Crystal; Space group; Theory; Heat of formation [eV per atom]
Ca2YbRuO6; P21/c; r2SCAN; -2.6
Y2Ni2Al; C2/c; r2SCAN; -0.5
CsSrMn2I8; P-3; r2SCAN+U+rVV10; -1.1
Na2NbBr6; R-3; r2SCAN+rVV10; -1.3
KTl5Cl6; C2/m; r2SCAN+rVV10; -1.4
Mg6Rh2Pd; P-3m1; r2SCAN; -0.4
PrMg12; I4/mmm; r2SCAN; -0.1
TaV5; P6_3/mmc; r2SCAN; 0.0
SrGdAgTe3; Cmcm; r2SCAN+rVV10; -1.4
V2CoPt3; Cmmm; r2SCAN; -0.5
VCr3Rh12; P4/mmm; r2SCAN; -0.2
YAu8Ga2; C2/m; r2SCAN; -0.3
La4IrSn; C2/c; r2SCAN; -0.7
Sc3Ti4; P63/m; r2SCAN; 0.1
ZrGeTe3Se; Cmc2_1; r2SCAN+rVV10; -0.7
Hf3NbV8; R3m; r2SCAN; 0.0